Calculated properties

Q: What does HSE06 on r2SCAN geometries give for Si (space group Fd-3m) (under a constant hydrostatic pressure of 4 GPa, in tension along [111], other stresses relaxed, stress and strain counted from the hydrostatic state) (remark: on a coarse k-mesh that may miss the band edges)?
A: The bandgap at the r2SCAN peak stress is 0.00 eV.

Task: estimate the HSE06 on r2SCAN geometries result for Ge (space group Fd-3m, no. 227) (under (111)[1-10] shear, all other stress components relaxed) (remark: on a coarse k-mesh that may miss the band edges).
Answer: bandgap at the r2SCAN peak stress 0.00 eV

Task: estimate the HSE06 result for the Σ11 (113)[1-10] symmetric tilt grain boundary in diamond-cubic C (remark: from thin grains and few k-points, so it can be tenths of an eV off).
Answer: calculated gap energy Eg 5.19 eV, highest occupied level relative to the bulk valence band maximum -0.22 eV and lowest empty level relative to the bulk CBM -0.39 eV

Task: estimate the r2SCAN result for brittle cleavage on a (110) plane containing an interstitial hydrogen layer in GaAs (space group F-43m, no. 216) (cleavage between two atomic planes spaced 2.00 Å, exposing Ga and As on each face, electrically neutral cell, H areal density in the plane 8.8 atoms/nm² or 2 per primitive mesh) (remark: the guests' form in the crystal is probably only metastable; on a k-mesh that may miss the band edges).
Answer: calculated band gap at a rigid opening of 0.25 Å 0.82 eV, calculated band gap at a rigid opening of 0.45 Å 0.73 eV, calculated band gap at a rigid opening of 0.6 Å 0.68 eV, calculated band gap at a rigid opening of 0.65 Å 0.66 eV, calculated band gap at a rigid opening of 0.9 Å 0.59 eV and calculated band gap at a rigid opening of 1.4 Å 0.38 eV